First-principles data

Crystal	Case	Functional	Remark	Se 3d5/2 binding energy (referenced to the Fermi level, calibrated to one measured line) [eV]
clean Rh(111) surface	Se atom (bonded to 3 Rh of the surface) of reacted H2Se (split into Se (on Rh) and 2 × H (on Rh)), coverage 1.01 per nm²	r²SCAN ΔSCF on r²SCAN+rVV10 geometries	its lab check passed, but had no case like this; its calibration, in a metal, may not carry over; other products may be lower	54.03
Ir(111)-(2×2) with 0.25 ML of O in fcc sites	Se atom (bonded to 2 H, and to Ir of the surface) of intact adsorbed H2Se, coverage 0.98 per nm²	RPBE ΔSCF on r²SCAN+rVV10 geometries	its lab check passed, but had no case like this; its calibration, in a metal, may not carry over	55.91